The band of the Si-H stretch of SiH bonded to three Si (one mode per cell) at the reacting site after the step Si2H6(g) → Si2H5* + H* (at two bonded surface atoms (bare Si and bare Si)) on otherwise H-covered Si(110) (1.3 nm² cell) was studied in GGA-PBEsol (remark: not checked against measurements; the product may have lower forms), where its IIR per cell (E ⊥ surface) equals 3.6 km/mol.
Within PBE0-D3(BJ), the gas-phase reaction InEt2(hmds) + NH3 → InEt(NH2)(hmds) + C2H6 (hmds: bis(trimethylsilyl)amido) (remark: not checked against measurements) is found to have a ΔrH(298 K) of -34.6 kJ/mol and a reaction entropy ΔSr (298 K, 1 bar) of 7 J/(mol K).
the aqueous cleavage of the Si-O bond of Si(CH3)3-OSi(OH)3 (a cluster model of a silylated oxide or low-k film) by NH2OH (by its O) (3 further explicit waters, etchant at 1 mol/L, direct path with no adduct) was studied in PBE0-D3(BJ)/SMD//B3LYP-D4 (remark: this method missed its lab check; the change with temperature is unreliable; a lower path may exist), where its lg(k/s⁻¹) per bond from Eyring theory at 80 °C and c(etchant) = 1 mol/L equals -6.5.
Within r²SCAN, MgGa2 (space group Pbam, orthorhombic) (r2SCAN structure, axes c < a < b) is found to have a resistivity–mean free path product for transport along a, constant-λ approximation of 19.4 ×10⁻¹⁶ Ω m², a ρ₀λ product along b (constant mean free path approximation) of 32.1 ×10⁻¹⁶ Ω m², a resistivity–mean free path product for transport along c, constant-λ approximation of 12.0 ×10⁻¹⁶ Ω m² and a ρλ product (constant mean free path, from the direction-averaged conductivity) of 18.1 ×10⁻¹⁶ Ω m².
Within GGA-PBEsol, monoclinic tantalum ditelluride (space group C2/m, monoclinic) (r2SCAN structure, axes b < c < a) (remark: without dispersion, so weakly bound layers or chains may lie too far apart) is found to have an average Fermi velocity of 3.86 ×10⁵ m/s.
Within r²SCAN on r²SCAN+rVV10 geometries, a surface W atom (bonded to 10 W, and to Cl and Si of the adsorbate; 0.1 Å above the adsorbate-free surface's top heavy atom; one of 5 alike) beside reacted Si2Cl6 (split into ClSi (on W), Cl2Si (on W) and 3 × Cl (on W)) on clean W(110) (coverage 0.88 per nm²) (remark: other products may be lower) is found to have a W Bader charge (ground state) of 0.27 e, a Bader charge on core-ionised W, counting the hole's positive charge of -0.33 e and an initial-state ΔBE(W 4f7/2) range across like atoms (max − min) of 0.32 eV.
Within r²SCAN+rVV10, Ru_3 supported on single-layer h-BN (lowest heaped or upright form) is found to have a minimum Ru–Ru distance within the cluster of 2.33 Å, a d_min to surface N of 2.26 Å, a net atomic charge summed over the cluster, Bader method of 0.22 e, a cluster-projected net spin moment, Hirshfeld scheme of 6.0 μ_B and a cluster–support adhesion energy, E_adh (gas-phase cluster fixed in the adsorbed geometry as reference, positive for binding) of 1.36 eV.
(tert-butylimido)tris(dimethylamido)tantalum adsorbed on a-SiO2 slab with 4.1 surface OH per nm² (1.45 nm² cell) was studied in r²SCAN+rVV10 (remark: one patch of a glass that a learned potential made; the slab has a lower form), where its μ_cell(after adsorption) − μ_cell(before adsorption), positive for the positive end outward equals 0.39 e Å, its vibrational zero-point term in the adsorption energy equals 0.03 eV and its ΔS_ads^harm at 250 °C, 1 bar equals -236 J/(mol K).